Simulation summary

Crystal; Space group; Method; Result
Ag2F2SeSr2Te; P4mm; r²SCAN; "electron Fröhlich coupling constant 1.50; e⁻ polaron binding energy 38 meV; effective mass of the electron polaron 0.38 m0; mean polar LO phonon energy 25 meV"
CuS2Tb; P21/c; r²SCAN; "electron Fröhlich coupling constant 0.865; e⁻ polaron binding energy 28 meV; effective mass of the electron polaron 0.49 m0; hole Fröhlich parameter α_h 1.05; hole polaron stabilization energy 34 meV; m* (hole polaron) 0.70 m0"
F7LaTi; P21/c; r²SCAN; "electron Fröhlich coupling constant 21.9; hole Fröhlich parameter α_h 21.6; mean polar LO phonon energy 54 meV"
B12H12Tl2; Fm-3; r²SCAN; "electron Fröhlich coupling constant 6.20; hole Fröhlich parameter α_h 6.51; mean polar LO phonon energy 14 meV"
HfPbS4Tl2; C2/c; r2SCAN+rVV10 and r2SCAN; "electron Fröhlich coupling constant 1.03; e⁻ polaron binding energy 29 meV; effective mass of the electron polaron 0.37 m0; hole Fröhlich parameter α_h 1.16; hole polaron stabilization energy 33 meV; m* (hole polaron) 0.48 m0"
CLa2N2O2; P-3m1; r²SCAN; "electron Fröhlich coupling constant 3.62; e⁻ polaron binding energy 232 meV; mean polar LO phonon energy 60 meV"
BiSe2; C2/m; r2SCAN+rVV10 and r2SCAN; "electron Fröhlich coupling constant 0.637; e⁻ polaron binding energy 11 meV; effective mass of the electron polaron 0.19 m0; mean polar LO phonon energy 17 meV"
Zr(C2O4)(OH)2; C2/c; r²SCAN; "electron Fröhlich coupling constant 4.62; e⁻ polaron binding energy 324 meV; effective mass of the electron polaron 10 m0; hole Fröhlich parameter α_h 4.87; hole polaron stabilization energy 339 meV; mean polar LO phonon energy 65 meV"